Simulation summary

HgZnBe₂Te₄ in #25 (start: r²SCAN) was studied in G0W0@r²SCAN, where its min. Eg^dir (G0W0, r2SCAN start) equals 2.23 eV and its offset of the smallest direct gap above the band gap in G0W0 starting from r2SCAN equals 0.00 eV.
2H-MoTe2 in P63/mmc was studied in HSE06 with spin-orbit coupling, where its calculated VBM–CBM gap equals 1.17 eV. As measured, it has a band gap of 1.0 eV (2H, bulk, indirect).
SrCN₂ in #12 was studied in r²SCANh, where its calculated direct gap Eg^dir equals 5.48 eV, its bandgap calculated with spin–orbit coupling (SOC) equals 4.83 eV, its D_calc equals 3.23 g cm⁻³ and its decomposition energy ΔEd (compound minus competing phases) equals -415 meV atom⁻¹.
The (021) face of Y₇ZrW₄N₁₆ in #2 was studied in r²SCAN, where its surface energy γ equals 1.45 J m-2.
Nb₆Si₅ in #72 was studied in r²SCAN, where its incompressibility equals 197 GPa.
Within r²SCAN+rVV10, the (100) face of Cu₂Se in #14 is found to have a surface energy γ of 0.20 J m-2.
The (011̄) face of ordered Cs₂Te₁.₅S₁.₅ in #1 was studied in r²SCAN, where its surface energy γ equals 0.17 J m-2.
Within GGA-PBEsol, SmAuBi₂ in #129 is found to have an incompressibility of 71 GPa.
Ga₆GeAs₄Se₅ in #5 was studied in r²SCAN+rVV10, where its G-modulus equals 29 GPa and its Young's modulus (Y) equals 71 GPa.
FeTaTe₃ in #11 was studied in Boltzmann equation in r²SCAN+rVV10 (remark: without scattering by spins), where its ratio of largest to smallest principal lattice thermal conductivity at 300 K from the phonon Boltzmann equation at the r²SCAN level equals 7.24, its smallest principal value of the lattice thermal conductivity tensor at 300 K from r²SCAN with van der Waals interactions equals 1.03 W/(m K) and its κl,avg (300 K, phonon BTE, r2SCAN) equals 4.39 W/(m K).
Ca₃Ag₄I₁₀ in #2 was studied in r²SCAN, where its incompressibility equals 12 GPa.
Within r²SCAN, ScTiAu₄ in #123 is found to have an incompressibility of 148 GPa.